DFT results

| Crystal | Space group | Case | Theory | Remark | Surface energy [J/m2] |
|---|---|---|---|---|---|
| zinc gallium titanium nitride (ZnGa5TiN7) | P1, #1 | (014) surface | r²SCAN | may be polar | 1.94 |
| yttrium hafnium boride (YHfB4) | P6/mmm, #191 | (10-13) surface | r²SCAN | - | 2.67 |
| W3Co3C | Fd-3m | (110) surface | r²SCAN | - | 3.03 |
| yttrium zirconium oxide (YZr4O9) | P1, #1 | (1-11) surface | r2SCAN+rVV10 | may be polar | 1.28 |
| strontium calcium tin telluride (SrCa2SnTe4) | Pmm2, #25 | (101) surface | r²SCAN | - | 0.31 |
| nickel phosphide (NiP) | P63/mmc, #194 | (10-11) surface, spin polarisation off | r²SCAN | perhaps lowered by a distortion | 1.05 |
| ThCr2Si2-type LuIr2Si2 | I4/mmm | (001) surface, another cut | r²SCAN | - | 1.85 |
| tungsten rhenium osmium arsenide (WRe16OsAs42) | Cm, #8 | (11-1) surface | r2SCAN+rVV10 | - | 1.35 |
| sodium gallium selenide (NaGaSe2) | Pna21, #33 | (010) surface | r2SCAN+rVV10 | - | 0.46 |
| Hf3BN | Pnma, #62 | (301) surface | r²SCAN | - | 2.45 |
| Ba4AgHgGeSb | P4/mmm, #123 | (312) surface | r²SCAN | - | 0.51 |
| hafnium titanium boride (HfTi2B6) | R-3m, #166 | (10-12) surface | r²SCAN | - | 3.29 |